DFT results

Rb4PtC2I2 (C2/m) by r²SCAN+rVV10 → energy of formation -0.74 eV per atom
gold(I) oxide (Au2O) (P4/nmm), treated as non-magnetic by r²SCAN+rVV10 → energy of formation 0.27 eV per atom
titanium monotelluride (TiTe) (Pnma) by r²SCAN+rVV10 → energy of formation -0.80 eV per atom
ErYO2(SeO4) (I41/a) by r²SCAN+rVV10 → energy of formation -2.65 eV per atom
GaPO4 (I41) by r²SCAN → energy of formation -2.08 eV per atom [lab value: GaPO4 (trigonal, P3121): formation enthalpy -1413 kJ/mol]
MnCoAl (Cmcm) by r²SCAN → energy of formation -0.35 eV per atom
Y4MgIrSi2 (I4/mcm) by r²SCAN → energy of formation -0.70 eV per atom
Be13Si3B6C2 (P1) by r²SCAN → energy of formation -0.06 eV per atom
NbCo2CdP3 (Pm) by r²SCAN+rVV10 → energy of formation -0.36 eV per atom
scandium vanadate (ScVO4) (P21212) by r²SCAN → energy of formation -2.98 eV per atom
In2VAsSe6 (Imma) by r²SCAN+rVV10 → energy of formation -0.57 eV per atom
Fe5Pt (P-3m1) by r²SCAN → energy of formation -0.16 eV per atom
La2Co3Ni7 (Pmma) by r²SCAN → energy of formation -0.15 eV per atom
In2SnO5 (P1) by r²SCAN+rVV10 → energy of formation -1.89 eV per atom
Al3NbO6 (Cm), treated as non-magnetic by r²SCAN → energy of formation -3.01 eV per atom
Sr3Tm2Si5 (P21/m) by r²SCAN → energy of formation -0.58 eV per atom
Bi2SnO4 (P1) by r²SCAN+rVV10 → energy of formation -1.43 eV per atom
MgIrAs2Se6 (P21) by r²SCAN+rVV10 → energy of formation -0.46 eV per atom
Sc2CrMoN5 (P3m1) by r²SCAN → energy of formation -1.25 eV per atom
ZnSnSb2 (R3m) by r²SCAN+rVV10 → energy of formation -0.05 eV per atom
TiSn3O5 (P21/c) by r²SCAN+rVV10 → energy of formation -2.05 eV per atom
4H-niobium diselenide by r²SCAN+rVV10 → energy of formation -1.01 eV per atom
MoGe3P5 (P-1) by r²SCAN+rVV10 → energy of formation -0.15 eV per atom
MgBeC (P63/mmc) by r²SCAN+rVV10 → energy of formation 0.02 eV per atom
CuAuSeO4 (P1) by r²SCAN+rVV10 → energy of formation -0.59 eV per atom
WNi3P4 (P21/m) by r²SCAN+rVV10 → energy of formation -0.44 eV per atom
Mg3Au2Al5 (C2/m) by r²SCAN → energy of formation -0.31 eV per atom
GaSi3 (Pmna) by r²SCAN → energy of formation 0.03 eV per atom
Ta2WO7 (C2/m) by r²SCAN+rVV10 → energy of formation -2.75 eV per atom
α-bismuth triborate (C2) by r²SCAN → energy of formation -2.29 eV per atom
CaIr5Si3 (P4/mmm) by r²SCAN → energy of formation -0.56 eV per atom
Mn2Cu3Ga (R-3m) by r²SCAN → energy of formation -0.17 eV per atom